Task: estimate the PBEsol ΔSCF on r²SCAN+rVV10 geometries result for a Cl atom (in Cl2MoO; bonded to Mo, and to Ru of the surface) of the adsorbed product of the step MoO2Cl2 → MoOCl2* + O* on pristine Ru(0001) (adsorbed at a surface density of 0.99 × 10¹⁴ per cm²) (remark: not checked against measurements; the product may have lower forms).
Answer: Cl 2p3/2 binding energy shift relative to Cl bonded to Mo in gas-phase MoO₂Cl₂ (work function of the adsorbate-free surface added) -2.48 eV

Q: What does r²SCAN ΔSCF on r²SCAN+rVV10 geometries give for a Cl atom (in BCl2; bonded to B; one of 2 alike) of reacted BCl3 (split into BCl2 (on O) and Cl (on Si)) on amorphous SiO₂ surface with F at an areal density of 4.1 atoms/nm² (adsorbed at a surface density of 0.69 × 10¹⁴ per cm²) (remark: not checked against measurements; one small patch, and a learned potential made the glass; the surface is metastable, as it has a lower form; other products may be lower)?
A: The Cl 2p3/2 binding energy shift relative to Cl bonded to B in gas-phase BCl₃ is -0.58 eV, the Cl 2p3/2 CLS in the initial-state approximation, relative to Cl bonded to B in isolated BCl₃ molecules is 0.01 eV and the Cl 2p3/2 final-state shift (screening part only) vs. B-bonded Cl in BCl₃(g) is -0.59 eV.